First-principles data

We ran GGA-PBEsol on IrMgRuSn [F-43m] and found that its electronic density of states near the Fermi level (within about 0.2 eV) is 0.381 states/eV per atom, its average electron speed at the Fermi level is 6.792 10⁵ m/s, its Hill-averaged shear modulus GH is 100.7 GPa, its Hill-averaged Young's modulus is 256.6 GPa, its elastic modulus C11 is 297.0 GPa and its elastic modulus C12 is 135.4 GPa.

When CrMg3 [I4/mmm] is calculated with HSE, the electronic density of states near the Fermi level (within about 0.2 eV) is 0.361 states/eV per atom, the spin polarisation in the vicinity of the Fermi level is -13.40 % and the maximum spin magnetic moment on a single atom is 4.376 Bohr magnetons.

When Al2Pd [Fm-3m] is calculated with LDA, the electronic density of states near the Fermi level (within about 0.2 eV) is 0.380 states/eV per atom and the average electron speed at the Fermi level is 10.61 10⁵ m/s.

We ran GGA-PBEsol on La3Pb7 [Cmmm] and found that its electronic density of states near the Fermi level (within about 0.2 eV) is 0.487 states/eV per atom, its Hill-averaged shear modulus GH is 27.53 GPa, its Hill-averaged Young's modulus is 70.55 GPa, its isotropic Poisson ratio (VRH) is 0.281, its longitudinal acoustic velocity (polycrystalline average) is 2.950 km/s and its polycrystalline shear wave velocity is 1.627 km/s.